{"formula": "a shorted capacitor of polar (Pca21) ZrO2 (001) between Zr-ended ZrB2(0001) electrodes", "case": "8 cation planes thick, AlB2-type ZrB2 strained to fit the film, abrupt single-domain model, polarization counted from cubic fluorite", "xc": "r2SCAN+rVV10", "remark": "not checked against measurements; the film became distorted at an interface", "zero-field out-of-plane polarisation of the structure at the film centre, referenced to the cubic fluorite phase [μC/cm²]": 51.2, "electric displacement field (D) at the film midplane [μC/cm²]": 50.1, "ε_zz at the film center (relative to bulk at the same in-plane lattice) [%]": 0.2, "mean out-of-plane polar cation–anion off-centring in the bulk material [angstrom]": 0.29}
{"formula": "shorted capacitor of polar (Pca21) Hf0.5Zr0.5O2 (001) on Ti-ended TiN(111) and under Mo(110)", "case": "8 cation planes thick, ordered alloy, rock-salt TiN and bcc Mo strained to fit the film, abrupt single-domain model, polarization counted from cubic fluorite, polarized toward the top interface", "xc": "r2SCAN+rVV10", "remark": "not checked against measurements", "zero-field out-of-plane polarisation of the structure at the film centre, referenced to the cubic fluorite phase [μC/cm²]": 60.1, "electric displacement field (D) at the film midplane [μC/cm²]": 61.6, "ε_zz at the film center (relative to bulk at the same in-plane lattice) [%]": -0.3, "mean out-of-plane polar cation–anion off-centring in the bulk material [angstrom]": 0.29}
{"formula": "short-circuited Mo(110)/Pca2_1-HfO₂(001)/Mo(110) heterostructure", "case": "8 cation planes thick, bcc Mo strained to fit the film, abrupt single-domain model, polarization counted from cubic fluorite, with 1/2 N added for each outermost cation at its top interface, polarized toward the top interface", "xc": "r2SCAN+rVV10", "remark": "not checked against measurements", "zero-field out-of-plane polarisation of the structure at the film centre, referenced to the cubic fluorite phase [μC/cm²]": 54.4, "electric displacement field (D) at the film midplane [μC/cm²]": 54.3, "ε_zz at the film center (relative to bulk at the same in-plane lattice) [%]": 0.0, "mean out-of-plane polar cation–anion off-centring in the bulk material [angstrom]": 0.29}
{"formula": "short-circuited CoSi₂(001)/Hf₀.₅Zr₀.₅O₂(001)/CoSi₂(001) capacitor with a ferroelectric Pca2_1 film and Si-terminated electrodes", "case": "8 cation planes thick, ordered alloy, fluorite-type CoSi2 strained to fit the film, abrupt single-domain model, polarization counted from cubic fluorite, with 1/2 H added for each outermost cation at its top interface, polarized toward the top interface", "xc": "r2SCAN+rVV10", "remark": "not checked against measurements; the electrode is strained by up to 5.1%", "zero-field out-of-plane polarisation of the structure at the film centre, referenced to the cubic fluorite phase [μC/cm²]": 50.3, "electric displacement field (D) at the film midplane [μC/cm²]": 49.0, "ε_zz at the film center (relative to bulk at the same in-plane lattice) [%]": 0.1}
{"formula": "capacitor stack at 0 V (film: wurtzite Al₀.₈₆B₀.₁₄N (0001), both electrodes: N-terminated WN (0001))", "case": "thickness 8 cation layers, zigzag-chain ordering of the minority cation, WN in the NiAs structure strained to the film's in-plane lattice, single domain, abrupt interfaces", "xc": "r2SCAN+rVV10", "remark": "not checked against measurements; the electrode is strained by up to 5.5%; an electrode reconstructed", "zero-field P_z of the mid-film structure (layered hexagonal reference) [μC/cm²]": 139.5, "electric displacement field (D) at the film midplane [μC/cm²]": 140.8, "ε_zz at the film center (relative to bulk at the same in-plane lattice) [%]": 0.1}